r2SCAN gives a BaRuZn₂Ga(001) slab (space group P4/mmm) (terminated by a half-occupied layer of BaGa, with RuZn₂ beneath) a γ_surf of 1.20 J m⁻².
r²SCAN+rVV10 gives a pyrite-type MgTe₂(110) slab (Te-terminated, with Mg₂Te₂ beneath) a γ_surf of 0.62 J m⁻².
r2SCAN predicts that the (010) surface of Sc5O7 (space group C2/m) (ending in Sc5O7 over Sc5O7) has a γ_surf of 1.96 J m⁻².
r2SCAN predicts that an Y₃Cu₄Sn₄(100) slab (space group Immm) (Y₃Cu₄Sn₄-terminated, with Y₃Cu₄Sn₄ beneath) has a γ_surf of 1.38 J m⁻².
r2SCAN predicts that a X2-Lu₂SiO₅(001) slab (Lu-terminated, with O beneath) has a γ_surf of 1.62 J m⁻².
r2SCAN predicts that a KMgP(101) slab (space group P4/nmm) (K-terminated, with Mg beneath) has a γ_surf of 0.54 J m⁻².
r2SCAN gives a Ge(SeO₃)₂(010) slab (space group P2₁/c) (O-terminated, with O, Se, O and Ge beneath) a γ_surf of 0.69 J m⁻².
r2SCAN gives the (010) surface of InP4N7 (space group Pmn21) (ending in In (out of InP2) over 2 N, 2 P (out of InP2) and 3 N) a γ_surf of 0.94 J m⁻².
r²SCAN+rVV10 predicts that the (010) surface of Hg4Se3S (space group Pmn21) (ending in Hg2SeS over Hg2Se2) has a γ_surf of 0.29 J m⁻².
In the lab, ZnSe (F-43m) shows a surface energy of 0.6 J/m² ((110) face, fracture energy, fracture experiments). r2SCAN predicts that the (210) surface of ZnSe (space group Fm-3m) (ending in ZnSe over ZnSe) has a γ_surf of 0.30 J m⁻².
r2SCAN gives the (10-11) surface of Mg5Pd2 (space group P63/mmc) (ending in half a plane of Mg over Mg and 2 Pd) a γ_surf of 1.01 J m⁻².
r²SCAN+rVV10 gives the (110) surface of C2H7N4NaO2 (space group Pnma) (ending in H (out of H4N4) over H (out of NaCHO2), C (out of CHN2), half a plane of H, HN2 (out of CHN2), NaCO2 (out of NaCHO2), H, H3N4 (out of H4N4) and H) a γ_surf of 0.30 J m⁻².
r2SCAN gives a W5Si3-type V₅Si₃(100) slab (V-terminated, with Si beneath) a γ_surf of 2.75 J m⁻².
r2SCAN predicts that a K2NiF4-type Ba₂SnO₄(110) slab (terminated by a half-occupied layer of O, with Ba₂SnO₂ beneath) has a γ_surf of 0.99 J m⁻².
r2SCAN gives the (01-12) surface of Ni3Pd2 (space group R-3m) (ending in Pd over Ni) a γ_surf of 1.62 J m⁻².
r2SCAN predicts that a LiLa₂HO₃(001) slab (space group Immm) (O-terminated, with La beneath) has a γ_surf of 1.08 J m⁻².
r2SCAN predicts that the (001) surface of Sc5Si2Te (space group I4/mcm) (ending in half a plane of Te over 2 Sc) has a γ_surf of 0.77 J m⁻².
r2SCAN gives a Sr₂₁In₈Pb₇(110) slab (space group Fm3̄m) (Sr-terminated, with 2 Pb, 2 Sr and 4 Sr beneath) a γ_surf of 0.62 J m⁻².
r²SCAN+rVV10 predicts that a 1T-VSe₂(011̄3) slab (Se-terminated, with V beneath) has a γ_surf of 0.36 J m⁻².
r²SCAN+rVV10 predicts that a PdSeO₃(100) slab (space group P2₁/m) (Se-terminated, with 3 O beneath) has a γ_surf of 0.69 J m⁻².
r²SCAN+rVV10 predicts that an olivine-type Ca₂GeS₄(010) slab (terminated by a half-occupied layer of Ca, with S beneath) has a γ_surf of 0.78 J m⁻².
r2SCAN predicts that a CaGa₂O₄(100) slab (space group Pna2₁) (terminated by O (out of 3 O), with 2 O (out of 3 O) and CaO beneath) has a γ_surf of 1.23 J m⁻².
r2SCAN gives a CoPd(010) slab (space group Cmcm) (Pd-terminated, with Co beneath) a γ_surf of 1.64 J m⁻².
r2SCAN gives a CuRh(SO₄)₂(110) slab (space group C2/m) (O-terminated, with S and 3 O beneath) a γ_surf of 0.57 J m⁻².